| formula | space group | theory | remark | result |
|---|---|---|---|---|
| BiSO3F | P2_1/m | HSE06 | - | lowest optical-branch frequency at the BZ center (negative for an imaginary mode) 41.95 cm-1 |
| PdAl2 | Fm-3m | PBEsol | - | heat of formation -0.61 eV/atom |
| WPtNi | P4/nmm | PBEsol | - | second-order elastic constant C13 218.4 GPa; second-order elastic constant C33 333.8 GPa; second-order elastic constant C44 119.6 GPa; maximum site-projected spin moment 0.551 μ_B; Voigt-Reuss-Hill Poisson ratio ν_VRH 0.331; longitudinal sound velocity v_l (polycrystalline) 4.777 km s⁻¹ |
| TaIrCo | P6_3/mmc | MACE-MPA-0 (machine-learned potential) | without LO-TO splitting | highest phonon wavenumber at q = 0 (without LO–TO splitting) 233 cm-1 |